DFT results

## Hf2SnN [P63/mmc], on the lattice of Hf2GeN
LDA results
electronic density of states near the Fermi level (within about 0.2 eV): 0.366 states/eV per atom

## La3FeBi [R3m]
PBEsol results
electronic density of states near the Fermi level (within about 0.2 eV): 0.866 states/eV per atom

## MgRhZnGa [F-43m]
PBEsol results
electronic density of states near the Fermi level (within about 0.2 eV): 0.380 states/eV per atom
Fermi-surface average of vF: 8.165 10⁵ m/s
stiffness matrix element C11: 114.2 GPa
stiffness matrix element C12: 122.8 GPa
stiffness matrix element C44: 68.05 GPa
direction-averaged Drude plasma frequency: 6.782 eV

## Ta2AgPdAl2 [C2/m], fixed Ta2CuPdAl2 cell
r²SCAN results
electronic density of states near the Fermi level (within about 0.2 eV): 0.555 states/eV per atom

## MgSnTe2 [R-3m]
r2SCAN+rVV10 results
electronic density of states near the Fermi level (within about 0.2 eV): 0.017 states/eV per atom

## BaAlF6 [Fm-3m]
r²SCAN results
electronic density of states near the Fermi level (within about 0.2 eV): 1.860 states/eV per atom

## Al3GaN2As2 [Amm2]
HSE06 results
electronic density of states near the Fermi level (within about 0.2 eV): 0.081 states/eV per atom

## CuGaGe [F-43m]
HISS results
electronic density of states near the Fermi level (within about 0.2 eV): 0.259 states/eV per atom
Fermi-surface average of vF: 13.40 10⁵ m/s

## Sc2RuIr [Fm-3m]
LDA results
electronic density of states near the Fermi level (within about 0.2 eV): 0.417 states/eV per atom
Fermi-surface average of vF: 7.831 10⁵ m/s

## VPbO2 [R-3m]
HSE06 results
electronic density of states near the Fermi level (within about 0.2 eV): 0.105 states/eV per atom
spin polarization near EF: 23.46 %
maximum local spin moment: 1.700 μ_B

## BaRh2Zn3 [P6/mmm]
LDA results
electronic density of states near the Fermi level (within about 0.2 eV): 0.303 states/eV per atom

## Co2CuAl [Fm-3m], on the lattice of Rh2CuAl
r²SCAN results
electronic density of states near the Fermi level (within about 0.2 eV): 1.095 states/eV per atom
Fermi-surface average of vF: 2.689 10⁵ m/s
spin polarization near EF: -66.50 %
maximum local spin moment: 1.449 μ_B

## ZrMoC2 [P6_3/mmc]
r2SCAN+SOC results
electronic density of states near the Fermi level (within about 0.2 eV): 0.033 states/eV per atom

## ScAg2Zn3 [P6/mmm], fixed ScPd2Zn3 cell
r²SCAN results
electronic density of states near the Fermi level (within about 0.2 eV): 0.427 states/eV per atom
direction-averaged Drude plasma frequency: 5.119 eV
basal-plane Drude plasma energy ħω_p: 4.432 eV
ħω_p,c: 6.272 eV
direction-averaged resistivity scaling figure of merit (ρ0λ): 12.94 10⁻¹⁶ Ω m²
ρ0λ within the basal plane: 15.30 10⁻¹⁶ Ω m²

## PdRuF6 [R-3]
PBEsol+SOC results
remark: doubtful: a missing or small moment may come from starting with too little spin, or none
electronic density of states near the Fermi level (within about 0.2 eV): 1.022 states/eV per atom
maximum local spin moment: 1.053 μ_B
maximum absolute local orbital moment: 0.021 μ_B

## Sr2Cu3Ge [R-3m]
vdW-DF-cx results
electronic density of states near the Fermi level (within about 0.2 eV): 0.462 states/eV per atom

## NbCu2 [I4/mmm], fixed NbNi2 cell
HSEsol results
electronic density of states near the Fermi level (within about 0.2 eV): 0.371 states/eV per atom
Fermi-surface average of vF: 5.979 10⁵ m/s

## MgTaIr2 [P4/mmm]
r²SCAN results
electronic density of states near the Fermi level (within about 0.2 eV): 0.514 states/eV per atom
Fermi-surface average of vF: 6.140 10⁵ m/s
direction-averaged Drude plasma frequency: 6.430 eV
basal-plane Drude plasma energy ħω_p: 5.658 eV
ħω_p,c: 7.747 eV
direction-averaged resistivity scaling figure of merit (ρ0λ): 8.886 10⁻¹⁶ Ω m²

## VCu3 [Pm-3m]
OFR2 results
electronic density of states near the Fermi level (within about 0.2 eV): 0.608 states/eV per atom
Fermi-surface average of vF: 3.762 10⁵ m/s
spin polarization near EF: -7.56 %
maximum local spin moment: 2.172 μ_B

## BSi2Sb [I-42d]
PBEsol results
electronic density of states near the Fermi level (within about 0.2 eV): 0.092 states/eV per atom
G_VRH: 63.21 GPa
Young's modulus E in the Hill approximation: 155.7 GPa
stiffness matrix element C11: 167.7 GPa
stiffness matrix element C12: 60.09 GPa
stiffness matrix element C13: 66.52 GPa

## Sr5Ga [P4/mmm], fixed Ca5Ga cell
AM05 results
electronic density of states near the Fermi level (within about 0.2 eV): 1.047 states/eV per atom

## RhPdZnAl [P4mm], +1.5% uniaxial strain along [110]
rVV10 results
electronic density of states near the Fermi level (within about 0.2 eV): 0.322 states/eV per atom
Fermi-surface average of vF: 5.762 10⁵ m/s
strain energy: 1.758 meV per atom
uniaxial stress σ (positive in tension): 2.763 GPa

## Be2Ta [P6/mmm]
HISS results
electronic density of states near the Fermi level (within about 0.2 eV): 0.229 states/eV per atom
Fermi-surface average of vF: 7.378 10⁵ m/s

## TiZnAl [Immm]
vdW-DF-cx results
electronic density of states near the Fermi level (within about 0.2 eV): 0.401 states/eV per atom

## WNb2C3 [Amm2]
r²SCAN results
electronic density of states near the Fermi level (within about 0.2 eV): 0.565 states/eV per atom
direction-averaged Drude plasma frequency: 4.086 eV
direction-averaged resistivity scaling figure of merit (ρ0λ): 11.56 10⁻¹⁶ Ω m²

## CaZrSb [P4/nmm]
HSE06 results
electronic density of states near the Fermi level (within about 0.2 eV): 0.240 states/eV per atom

## ScRhFeCd [F-43m]
PBEsol+SOC results
electronic density of states near the Fermi level (within about 0.2 eV): 1.631 states/eV per atom
maximum local spin moment: 2.254 μ_B
maximum absolute local orbital moment: 0.189 μ_B

## Pd3Se2 [R32]
rSCAN results
electronic density of states near the Fermi level (within about 0.2 eV): 0.366 states/eV per atom

## BeAu2 [I4/mmm]
AM05 results
electronic density of states near the Fermi level (within about 0.2 eV): 0.247 states/eV per atom
Fermi-surface average of vF: 11.35 10⁵ m/s
direction-averaged Drude plasma frequency: 8.611 eV
basal-plane Drude plasma energy ħω_p: 8.522 eV
ħω_p,c: 8.787 eV
direction-averaged resistivity scaling figure of merit (ρ0λ): 8.447 10⁻¹⁶ Ω m²

## VSn2Se4Te2 [C2/m]
r2SCAN+SOC results
remark: not the ground state
electronic density of states near the Fermi level (within about 0.2 eV): 0.591 states/eV per atom
maximum local spin moment: 1.848 μ_B
maximum absolute local orbital moment: 0.064 μ_B

## Hf2SiC [P6_3/mmc], fixed Hf2SiN cell
BEEF-vdW results
electronic density of states near the Fermi level (within about 0.2 eV): 0.305 states/eV per atom

## Ti3ZnO [P6_3/mmc]
LDA results
electronic density of states near the Fermi level (within about 0.2 eV): 0.962 states/eV per atom